DFT results

| formula | system | functional | remark | harmonic wavenumber [cm-1] |
|---|---|---|---|---|
| otherwise H-covered Si(111) | band of the umbrella of SiH3 bonded to Si (one mode per cell) at the reacting site after the step SiH4(g) → SiH3* + H* (at two neighbouring top atoms (bare Si and bare Si)), 1.2 nm² cell | rev-vdW-DF2 | the product may have lower forms | 833 |